Calculations on thermal ALD of RuAl on Al-terminated RuAl(100) from Ru(chd)(CO)3, then AlH(CH3)2 (doses: 10 Pa for 2 s then 100 Pa for 10 s, with 5 s purges, chd: 1,3-cyclohexadiene) with a mean-field microkinetic model on RPBE//rev-vdW-DF2 (worse than guessing on published processes) (remark: this model missed its lab check; growth from the precursor alone may be false; the model has no sink for the precursor's carbon, so any that stays limits growth; some by-products' volatility is assumed; no growth of RuAl, with solid Al4C3 favoured; that may be false, as this functional puts deposition too far uphill; not yet steady) yield a net Al loading per cycle at T = 200 °C of 0.22 atoms/nm² and a net Ru loading per cycle at T = 200 °C of 0.00 atoms/nm².

With a mean-field microkinetic model on RPBE//rev-vdW-DF2 (worse than guessing on published processes), we obtain for thermal ALD of TiAl on Al-terminated γ-TiAl(110) from TiBr4, then Al(N(CH3)2)3, then H2 (doses: 10 Pa for 2 s then 100 Pa for 10 s then 100 Pa for 10 s, with 5 s purges) (remark: this model missed its lab check; saturation is unsure, as dense layers rebuild the surface; etching, with solid C favoured; that may be false, as this functional puts deposition too far uphill; the amount may depend on the film's assumed reach) a net Al loading per cycle at T = 300 °C of -7.5 atoms/nm², a net Ti loading per cycle at T = 300 °C of -7.5 atoms/nm², a net Al loading per cycle at T = 400 °C of -7.5 atoms/nm² and a net Ti loading per cycle at T = 400 °C of -7.5 atoms/nm².

With a mean-field microkinetic model on optB88-vdW//rev-vdW-DF2 (worse than guessing on published processes), we obtain for thermal ALD of Al3Ti on Al-terminated Al3Ti(110) from Ti(CH3)2Cp2, then AlH3(N(CH3)3) (doses: 10 Pa for 2 s then 100 Pa for 10 s, with 5 s purges) (remark: this model missed its lab check; the model has no sink for the precursor's carbon, so any that stays limits growth; the cycles deposit an excess of the co-reactant's metal; the co-reactant alone keeps depositing its own metal) a net Al loading per cycle at T = 200 °C of 1.2e+07 atoms/nm², a net Ti loading per cycle at T = 200 °C of 0.00 atoms/nm², a net Al loading per cycle at T = 300 °C of 1.2e+07 atoms/nm² and a net Ti loading per cycle at T = 300 °C of 0.00 atoms/nm².

Calculations on thermal ALD of CoAl on Al/Co-terminated CoAl(110) from Co(iPr-amd)2, then Al(CH3)2Cl, then H2 (doses: 10 Pa for 2 s then 100 Pa for 10 s then 100 Pa for 10 s, with 5 s purges, iPr-amd: N,N'-diisopropylacetamidinate) with a mean-field microkinetic model on rev-vdW-DF2 (worse than guessing on published processes) (remark: this model missed its lab check; the precursor already loosens a ligand as it lands; the model has no sink for the precursor's carbon, so any that stays limits growth; self-limited growth) yield a net Al loading per cycle at T = 400 °C of 0.59 atoms/nm² and a net Co loading per cycle at T = 400 °C of 0.57 atoms/nm².

Calculations on thermal ALD of RhAl on Al/Rh-terminated RhAl(110) from [RhCl(CO)2]2, then Al(C2H5)3 (doses: 10 Pa for 2 s then 100 Pa for 10 s, with 5 s purges) with a mean-field microkinetic model on optB88-vdW//rev-vdW-DF2 (worse than guessing on published processes) (remark: this model missed its lab check; growth from the precursor alone may be false; the model has no sink for the precursor's carbon, so any that stays limits growth; self-limited growth, off the film's composition, with solid C favoured) yield a net Al loading per cycle at T = 200 °C of 0.66 atoms/nm² and a net Rh loading per cycle at T = 200 °C of 13 atoms/nm².

With a mean-field microkinetic model on r²SCAN+rVV10//rev-vdW-DF2 (worse than guessing on published processes), we obtain for thermal ALD of NiAl on Al/Ni-terminated NiAl(110) from Ni(CH2CHCH2)2, then Al(CH3)3, then H2 (doses: 10 Pa for 2 s then 100 Pa for 10 s then 100 Pa for 10 s, with 5 s purges) (remark: this model missed its lab check; growth from the precursor alone may be false; the model has no sink for the precursor's carbon, so any that stays limits growth; self-limited growth, off the film's composition, with solid C favoured) a net Al loading per cycle at T = 400 °C of 4.3 atoms/nm² and a net Ni loading per cycle at T = 400 °C of 1.7 atoms/nm².